Simulation summary

compound; symmetry; system; method; remark; result
c-Si; -; copper–germanium defect pair (Cu_i–Ge_Si), charge 0, spin 1/2, about C2v symmetry, nucleus: Cu with 9 Si at 2.42 to 2.76 Å and 1 Ge at 2.79 Å, part of the defect and with the most spin; PBEsol on HSE06 geometries; "transition-metal guests' couplings missed their lab check; probably depends on the cell's size"; "isotropic ⁶³Cu HFCC 1296 MHz; anisotropic part (A∥ − A_iso)/2 of the ⁶³Cu hyperfine interaction -0.17 MHz"
α-Al2O3; R-3c; Ca on Al's site next to interstitial Cu, charge +1, spin 1/2, about C1 symmetry, nucleus: Cu with 6 O at 1.86 to 2.03 Å and 2 Al at 2.23 to 2.27 Å, part of the defect and with the most spin; r2SCAN on HSE06 geometries; "transition-metal guests' couplings missed their lab check; much of the isotropic part may be the PAW potential's error; the orbital term is left out, and may be large"; isotropic ⁶³Cu HFCC -170 MHz
rutile GeO2; #136; copper substitutional on germanium (Cu_Ge), charge 0, spin 3/2, about Cs symmetry, nucleus: Cu with 6 O at 1.90 to 1.98 Å, part of the defect and with the most spin; r2SCAN on HSE06 geometries; "transition-metal guests' couplings missed their lab check; much of the isotropic part may be the PAW potential's error; the orbital term is left out, and may be large"; isotropic ⁶³Cu HFCC -167 MHz
A-La2O3; -; copper substitutional on lanthanum (Cu_La), charge +1, spin 1/2, about C1 symmetry, nucleus: Cu with 4 O at 1.84 to 1.88 Å and 2 La at 3.21 Å, part of the defect, 3.65 Å from the atom with the most spin; r2SCAN on HSE06 geometries; "transition-metal guests' couplings missed their lab check; a lower, rearranged state exists"; "isotropic ⁶³Cu HFCC -1.24 MHz; anisotropic part (A∥ − A_iso)/2 of the ⁶³Cu hyperfine interaction 1.42 MHz"
alpha-quartz SiO2; P3221; Ga on Si's site next to interstitial Cu, charge +1, spin 1/2, about C1 symmetry, nucleus: Cu with 4 O at 1.85 to 2.37 Å, part of the defect and with the most spin; HSE06; "transition-metal guests' couplings missed their lab check; much of the isotropic part may be the PAW potential's error; the orbital term is left out, and may be large"; isotropic ⁶³Cu HFCC -82.1 MHz
monoclinic HfO2; P21/c; Al on Hf's site next to interstitial Cu, charge -1, spin 1/2, about C1 symmetry, nucleus: Cu with 2 O at 1.92 to 1.95 Å, 1 Al at 2.53 Å and 3 Hf at 2.60 to 2.84 Å, part of the defect and with the most spin; r2SCAN on HSE06 geometries; "transition-metal guests' couplings missed their lab check; this charge is never the stable one"; "isotropic ⁶³Cu HFCC 1902 MHz; anisotropic part (A∥ − A_iso)/2 of the ⁶³Cu hyperfine interaction 52.0 MHz"